Calculated properties

| Crystal | Space group | System | Method | Remark | Result |
|---|---|---|---|---|---|
| Hf₂BiN | #194 | - | HSE | - | elastic stiffness c33 257.4 GPa; elastic stiffness c44 93.28 GPa; Poisson's ratio (Voigt–Reuss–Hill average) 0.323; polycrystalline longitudinal elastic wave velocity vl 4.118 km/s; polycrystalline transverse sound velocity 2.104 km/s; Debye temperature from elastic constants 270.4 K |
| Au2In | I4/mcm | - | GGA-PBEsol | - | softest optical mode frequency at q = 0 (negative if unstable) 33.19 cm⁻¹; basal-plane ρe-ph at 300 K 13.00 uOhm cm; e-ph resistivity at 300 K (I ∥ c) 8.402 uOhm cm; EPC constant λ 0.410; electronic mean free path at T = 300 K 12.08 nm |
| MgCdZn₂Te₄ | #160 | - | GGA-PBEsol | - | directionally averaged hole effective mass (harmonic mean) 0.232 mₑ; VRH shear modulus G 16.96 GPa; Young's modulus (Voigt–Reuss–Hill average) 45.00 GPa; elastic stiffness c11 68.92 GPa; elastic stiffness c12 30.70 GPa |
| Ca₃Fe₂PbO₉ | #164 | using the Ba₃Fe₂PbO₉ cell parameters | GGA-PBEsol | without LO-TO splitting | highest phonon wavenumber at q = 0 (without LO–TO splitting) 616 cm⁻¹ |